When trigonal Ga₂Ni₂LaMg (P3̄m1) is calculated with HSE06, the near-Fermi-level density of states (DOS, window half-width ≈ 0.2 eV) is 0.430 states/eV per atom. We ran r2SCAN on cubic Mn₂Sc (Fd3̄m) (at the lattice parameters of ScOs₂) and found that its near-Fermi-level density of states (DOS, window half-width ≈ 0.2 eV) is 1.456 states/eV per atom, its spin polarization P close to the Fermi level is -70.93 % and its max. atomic spin moment ms is 3.476 μB. When monoclinic CrMo₅ (C2/m) (+1% [010] uniaxial strain) is calculated with r2SCAN, the near-Fermi-level density of states (DOS, window half-width ≈ 0.2 eV) is 0.584 states/eV per atom, the strain energy per atom is 1.805 meV per atom and the σ (uniaxial, tension positive) is 4.012 GPa. When hexagonal Bi₂FeNb₆ (P6̄2m) (-3% (112̄0) biaxial strain) is calculated with HSE06, the near-Fermi-level density of states (DOS, window half-width ≈ 0.2 eV) is 0.539 states/eV per atom. When hexagonal Rh₇V (P6̄m2) is calculated with PBEsol+SOC, the near-Fermi-level density of states (DOS, window half-width ≈ 0.2 eV) is 1.177 states/eV per atom. We ran HSE06 on tetragonal InZn₂MnN (P4/mmm) (at the lattice parameters of MnCo₂InN) and found that its near-Fermi-level density of states (DOS, window half-width ≈ 0.2 eV) is 0.158 states/eV per atom, its spin polarization P close to the Fermi level is 55.17 % and its max. atomic spin moment ms is 3.208 μB. When tetragonal Al₂PtRu (P4/mmm) is calculated with PBEsol, the near-Fermi-level density of states (DOS, window half-width ≈ 0.2 eV) is 0.172 states/eV per atom, the ⟨vF⟩ is 7.646 10⁵ m/s, the Hill-averaged shear modulus GH is 121.1 GPa, the aggregate Young's modulus Y (VRH) is 306.9 GPa, the elastic stiffness coefficient c11 is 379.6 GPa and the elastic stiffness coefficient c12 is 135.6 GPa. When rhombohedral Lu₂SbBi (R3̄m) is calculated with r2SCAN, the near-Fermi-level density of states (DOS, window half-width ≈ 0.2 eV) is 0.118 states/eV per atom, the Hill-averaged shear modulus GH is 42.26 GPa, the aggregate Young's modulus Y (VRH) is 103.9 GPa, the elastic stiffness coefficient c11 is 116.9 GPa, the elastic stiffness coefficient c12 is 31.14 GPa and the elastic stiffness coefficient c13 is 43.36 GPa. When orthorhombic Ni₃Pt₃Ti₂ (Pmmm) (-0.5% [010] uniaxial strain) is calculated with r2SCAN (remark: doubtful: the average over energy may be far from the value at the Fermi level itself, and can even change the other way), the near-Fermi-level density of states (DOS, window half-width ≈ 0.2 eV) is 0.298 states/eV per atom. When orthorhombic AlMg₂Si₂ (Immm) (+1.6% strain along the [010] axis, no transverse cell relaxation) is calculated with v2-sregTM, the near-Fermi-level density of states (DOS, window half-width ≈ 0.2 eV) is 0.352 states/eV per atom. When fluorite-type magnesium hydride is calculated with r²SCAN+D3(BJ), the near-Fermi-level density of states (DOS, window half-width ≈ 0.2 eV) is 0.057 states/eV per atom. We ran r²SCAN-L on HfAu5 (Cmmm) and found that its near-Fermi-level density of states (DOS, window half-width ≈ 0.2 eV) is 0.433 states/eV per atom. When orthorhombic FeV₂Ti (Immm) is calculated with r2SCAN, the near-Fermi-level density of states (DOS, window half-width ≈ 0.2 eV) is 0.559 states/eV per atom, the ⟨vF⟩ is 4.490 10⁵ m/s, the Hill-averaged shear modulus GH is 91.52 GPa, the aggregate Young's modulus Y (VRH) is 238.0 GPa, the polycrystalline Poisson's ratio ν (Hill average) is 0.300 and the polycrystalline longitudinal elastic wave velocity vl is 6.985 km/s. When AuCdGa2 (Cmcm) is calculated with HSE06, the near-Fermi-level density of states (DOS, window half-width ≈ 0.2 eV) is 0.285 states/eV per atom. We ran LDA on trigonal disilicon tritelluride (P3̄1m) and found that its near-Fermi-level density of states (DOS, window half-width ≈ 0.2 eV) is 0.377 states/eV per atom. We ran SCAN on PbGe3 (P-4m2) and found that its near-Fermi-level density of states (DOS, window half-width ≈ 0.2 eV) is 0.103 states/eV per atom.